Calculated properties

## Mg4MnTaN6 (space group Fdd2), (102) surface
r2SCAN results
surface energy: 1.31 J/m²

## Sc$_6$Cu$_{23}$ (space group No. 225)
r2SCAN results
cell volume per atom: 13.8 Å3/atom

## FePt$_2$Cu (space group No. 123), (100) surface plane
r2SCAN results
surface energy: 2.15 J/m²

## Cu$_4$TiS$_4$ (space group No. 160)
HSE06 results
calculated E$_g$^dir: 2.00 eV
calculated density: 4.26 g/cm^3
formation energy with respect to competing phases: -59 meV/atom